{"compound": "Sn2Ni4Sr", "space_group": "I4/mcm", "method": "the RPA on the rivals' mixture (on r2SCAN's orbitals)", "RPA energy with respect to decomposition products [meV per atom]": -28}